First-principles data

Calculations on LaZn3P3 (space group Pnma) with r2SCAN yield an energy separation ΔE to the next valence band of 0.00 eV.

Calculations on Ag2C2O5 (space group P1) with r2SCAN yield an energy separation ΔE to the next valence band of 0.45 eV.

Calculations on UBiCsO6 (space group Imma, No. 74) with r2SCAN yield an energy separation ΔE to the next valence band of 0.09 eV.

Calculations on C15H18ClNO (space group P-1, No. 2) with r²SCAN+rVV10 yield an energy separation ΔE to the next valence band of 0.00 eV.

Calculations on AcLaNa2Te4 (space group P2/m, No. 10) with r²SCAN+rVV10 yield an energy separation ΔE to the next valence band of 0.02 eV.

With r²SCAN+rVV10, we obtain for CsCuS (space group Cmcm) an energy separation ΔE to the next valence band of 0.25 eV.

With r²SCAN+rVV10, we obtain for In4Se3 (space group Pnnm) an energy separation ΔE to the next valence band of 0.23 eV.

Calculations on Na8Sb2S (space group C2/m) with r²SCAN+rVV10 yield an energy separation ΔE to the next valence band of 0.15 eV.

Calculations on PaAc2KSe6 (space group R3, No. 146) with r²SCAN+rVV10 yield an energy separation ΔE to the next valence band of 0.05 eV.

Calculations on C5H2F2N2O3 (space group P21/c) with r²SCAN+rVV10 yield an energy separation ΔE to the next valence band of 0.00 eV.

Calculations on Na2KBN2 (space group I4/mmm, No. 139) with r2SCAN yield an energy separation ΔE to the next valence band of 0.00 eV.

With r²SCAN+rVV10, we obtain for 1T-PtS2 (space group P-3m1) an energy separation ΔE to the next valence band of 0.92 eV.